First-principles data

## SrCuO2 (space group Cmcm), In substituting for Cu, 1 in 8
r2SCAN+rVV10 results
remark: doubtful: this method may have relaxed the cell to another structure than the given one
D(E) averaged from about 0.4 eV below to about 0.4 eV above EF: 0.243 states/eV per atom

## Ag3In (space group I4/mmm), Ga substituting for In, 12.5% Ga
PBEsol results
remark: doubtful: the k-mesh, or the interpolation on it, may be too coarse
D(E) averaged from about 0.4 eV below to about 0.4 eV above EF: 0.289 states/eV per atom

## Hf2 Ru1 Si2 (space group C2/m, monoclinic), V_Ru^0, simulation box of 30 atoms
PBEsol results
D(E) averaged from about 0.4 eV below to about 0.4 eV above EF: 0.503 states/eV per atom

## Co8 Mo1 Nb1 W2 (space group P-4m2, tetragonal), vanadium at the W position, substitution level 1/4
r2SCAN+rVV10 results
D(E) averaged from about 0.4 eV below to about 0.4 eV above EF: 1.055 states/eV per atom
spin polarization around the Fermi energy: -19.69 %
net magnetic moment of the simulation cell (spin only): 31.44 μ_B
highest spin moment of any atom: 1.856 μ_B

## C6 Si3 Ta2 Ti1 (space group P3m1, trigonal), N_C (site 5 of 6), substitution level 1/18
LDA results
D(E) averaged from about 0.4 eV below to about 0.4 eV above EF: 0.324 states/eV per atom

## Ni9 Si2 Ta1 (space group P4/mmm, tetragonal)
OFR2 results
D(E) averaged from about 0.4 eV below to about 0.4 eV above EF: 0.476 states/eV per atom

## CoAuSn6 (space group R-3), Pd substituting for Au, 1 in 4
r2SCAN+SOC results
D(E) averaged from about 0.4 eV below to about 0.4 eV above EF: 0.516 states/eV per atom

## Bi2 Hf1 Mg1 Pt2 (space group I-42d, tetragonal)
OFR2 results
D(E) averaged from about 0.4 eV below to about 0.4 eV above EF: 0.123 states/eV per atom

## antiperovskite Co3SnC (space group Pm-3m, cubic), As_Sn, substitution level 1/7
r2SCAN results
D(E) averaged from about 0.4 eV below to about 0.4 eV above EF: 0.509 states/eV per atom
spin polarization around the Fermi energy: -35.36 %
net magnetic moment of the simulation cell (spin only): 21.16 μ_B
highest spin moment of any atom: 1.066 μ_B

## La4 Sb2 Sn1 (space group I-42d, tetragonal), Ge_Sn, substitution level 1/4
PBEsol results
D(E) averaged from about 0.4 eV below to about 0.4 eV above EF: 0.851 states/eV per atom

## Sc3 Si2 Zn4 (space group P31m, trigonal), Ga_Si, substitution level 1/6
r2SCAN results
D(E) averaged from about 0.4 eV below to about 0.4 eV above EF: 0.303 states/eV per atom

## Sr6ZnIn (space group C2/m), K substituting for Sr (12-fold site), 1 in 24
r2SCAN results
D(E) averaged from about 0.4 eV below to about 0.4 eV above EF: 0.868 states/eV per atom

## Au1 Cu4 Zn4 (space group I4/mmm, tetragonal), Ag_Zn, substitution level 1/12
HSE06 results
remark: doubtful
D(E) averaged from about 0.4 eV below to about 0.4 eV above EF: 0.247 states/eV per atom

## Ir3Cu (space group P4/mmm), neutral Ir-on-Cu antisite, 32-atom cell
LDA results
D(E) averaged from about 0.4 eV below to about 0.4 eV above EF: 0.885 states/eV per atom

## Cd1 La1 Mg5 Y1 (space group P4/mmm, tetragonal)
HSE06 results
D(E) averaged from about 0.4 eV below to about 0.4 eV above EF: 0.389 states/eV per atom
shear modulus (VRH average): 26.85 GPa
Young's modulus E in the Hill approximation: 66.31 GPa
elastic stiffness c11: 84.90 GPa
elastic stiffness c12: 7.50 GPa
elastic stiffness c13: 32.33 GPa

## Ag1 Sn1 Zn1 Zr1 (space group Pmmm, orthorhombic), Ta_Zr, substitution level 1/8
PBEsol results
D(E) averaged from about 0.4 eV below to about 0.4 eV above EF: 0.355 states/eV per atom

## Sc2Ru12P7 (space group P-6), neutral P vacancy (5-fold site), 42-atom cell
r2SCAN+SOC results
D(E) averaged from about 0.4 eV below to about 0.4 eV above EF: 0.579 states/eV per atom

## In1 Pd2 Zn1 (space group Fm-3m, cubic)
r2SCAN results
D(E) averaged from about 0.4 eV below to about 0.4 eV above EF: 0.328 states/eV per atom

## Ba3 Li1 Nb2 O9 (space group P-3m1, trigonal)
HSE06 results
D(E) averaged from about 0.4 eV below to about 0.4 eV above EF: 0.509 states/eV per atom

## Al2 Mn1 Ti1 (space group P4/mmm, tetragonal), Fe_Mn, substitution level 1/8
BEEF-vdW results
D(E) averaged from about 0.4 eV below to about 0.4 eV above EF: 0.770 states/eV per atom
spin polarization around the Fermi energy: -21.06 %
net magnetic moment of the simulation cell (spin only): 19.31 μ_B
highest spin moment of any atom: 2.387 μ_B

## Au1 Br4 K2 (space group P4/mmm, tetragonal), Br_Au^0, simulation box of 28 atoms
LDA results
D(E) averaged from about 0.4 eV below to about 0.4 eV above EF: 0.332 states/eV per atom

## Al2 Pd5 (space group P-1, triclinic), V_Pd^0 (13-fold site), simulation box of 28 atoms
LDA results
D(E) averaged from about 0.4 eV below to about 0.4 eV above EF: 0.409 states/eV per atom

## titanium aluminum carbide 312 (space group P63/mmc, hexagonal), O_C, substitution level 1/16
vdW-DF3-opt1 results
D(E) averaged from about 0.4 eV below to about 0.4 eV above EF: 0.343 states/eV per atom

## Cu1 Ga3 Ir4 La2 (space group P-4m2, tetragonal), Cu_i^0, simulation box of 30 atoms
r2SCAN+SOC results
remark: doubtful: the average over energy may be far from the value at the Fermi level itself, and can even change the other way
D(E) averaged from about 0.4 eV below to about 0.4 eV above EF: 0.413 states/eV per atom